When PbVO3 (No. 123) is calculated with PET-OMAD-S (machine-learned potential), the bulk elastic modulus is 195 GPa.